Boltzmann equation in the hybrid HSE06 run on BaCuLaO5Sm (space group Cmmm), temperature: 300 (remark: without scattering by spins) finished: orientationally averaged κph at T = 300 K from the BTE with HSE06 force constants = 2.56 W/mK, κL along the lowest-κ direction at 300 K (HSE06, BTE) = 2.30 W/mK, ratio of maximum to minimum directional lattice thermal conductivity at 300 K from the Boltzmann transport equation with HSE06 = 1.28
Boltzmann equation in the hybrid HSE06 run on Li8TiO6 (space group P63cm), temperature: 300 finished: orientationally averaged κph at T = 300 K from the BTE with HSE06 force constants = 5.92 W/mK, κL along the lowest-κ direction at 300 K (HSE06, BTE) = 5.83 W/mK, ratio of maximum to minimum directional lattice thermal conductivity at 300 K from the Boltzmann transport equation with HSE06 = 1.02, HSE06-BTE average phonon linewidth normalized by frequency at 300 K = 3.24 %, coherence fraction κC/κL at 300 K (HSE06, BTE) = 13.83 %
Boltzmann equation in the hybrid HSE06 run on Zn2SeS (space group P3m1), temperature: 300 finished: orientationally averaged κph at T = 300 K from the BTE with HSE06 force constants = 16.82 W/mK, κL along the lowest-κ direction at 300 K (HSE06, BTE) = 16.56 W/mK, ratio of maximum to minimum directional lattice thermal conductivity at 300 K from the Boltzmann transport equation with HSE06 = 1.02, HSE06-BTE average phonon linewidth normalized by frequency at 300 K = 1.63 %, coherence fraction κC/κL at 300 K (HSE06, BTE) = 0.42 %
Boltzmann equation in the hybrid HSE06 run on As2O6Sr (space group P-31m), temperature: 300 finished: orientationally averaged κph at T = 300 K from the BTE with HSE06 force constants = 13.86 W/mK, κL along the lowest-κ direction at 300 K (HSE06, BTE) = 6.68 W/mK, ratio of maximum to minimum directional lattice thermal conductivity at 300 K from the Boltzmann transport equation with HSE06 = 2.61, HSE06-BTE average phonon linewidth normalized by frequency at 300 K = 0.90 %, coherence fraction κC/κL at 300 K (HSE06, BTE) = 1.76 %
Boltzmann equation in the hybrid HSE06 run on Cu2FeNa3O6 (space group C2/m), temperature: 300, grain: 50 (remark: without scattering by spins) finished: orientationally averaged κph at T = 300 K from the BTE with HSE06 force constants = 4.40 W/mK, κL along the lowest-κ direction at 300 K (HSE06, BTE) = 3.11 W/mK, ratio of maximum to minimum directional lattice thermal conductivity at 300 K from the Boltzmann transport equation with HSE06 = 2.05, orientation-averaged phonon thermal conductivity at 300 K for a crystallite size of 50 nm, calculated with the HSE06 hybrid functional = 3.3 W/mK
Boltzmann equation in the hybrid HSE06 run on wurtzite-kesterite Ag2S4SiZn, temperature: 300 finished: orientationally averaged κph at T = 300 K from the BTE with HSE06 force constants = 0.809 W/mK, κL along the lowest-κ direction at 300 K (HSE06, BTE) = 0.75 W/mK, ratio of maximum to minimum directional lattice thermal conductivity at 300 K from the Boltzmann transport equation with HSE06 = 1.15, HSE06-BTE average phonon linewidth normalized by frequency at 300 K = 4.17 %, coherence fraction κC/κL at 300 K (HSE06, BTE) = 15.04 %
Boltzmann equation in the hybrid HSE06 run on Ba2N2Zn (space group I4/mmm), temperature: 300 finished: orientationally averaged κph at T = 300 K from the BTE with HSE06 force constants = 2.41 W/mK, κL along the lowest-κ direction at 300 K (HSE06, BTE) = 2.29 W/mK, ratio of maximum to minimum directional lattice thermal conductivity at 300 K from the Boltzmann transport equation with HSE06 = 1.16, HSE06-BTE average phonon linewidth normalized by frequency at 300 K = 5.15 %, coherence fraction κC/κL at 300 K (HSE06, BTE) = 8.35 %
Boltzmann equation in the hybrid HSE06 run on defect chalcopyrite Hg2Se4Sn (space group I-4), temperature: 300 finished: orientationally averaged κph at T = 300 K from the BTE with HSE06 force constants = 1.28 W/mK, κL along the lowest-κ direction at 300 K (HSE06, BTE) = 1.15 W/mK, ratio of maximum to minimum directional lattice thermal conductivity at 300 K from the Boltzmann transport equation with HSE06 = 1.17, HSE06-BTE average phonon linewidth normalized by frequency at 300 K = 3.87 %, coherence fraction κC/κL at 300 K (HSE06, BTE) = 4.89 %